First-principles data

Within PBEsol on r2SCAN geometries, Ca in solid solution in tantalum nitride (TaN) (space group P$\bar{6}$2m, No. 189) (rich limits set by the pure elements or spontaneous vacancies, ignoring other compounds) (remark: the same calculation in r2SCAN missed its lab check; may not be converged with the cell's size; this route is in doubt) is found to have a Q (V_Ta mechanism, equilibrium, Ta-rich, from the most stable site) of 7.26 eV and an activation energy for Ta-vacancy-mediated diffusion at equilibrium under N-rich conditions, referenced to the most stable site of 4.57 eV.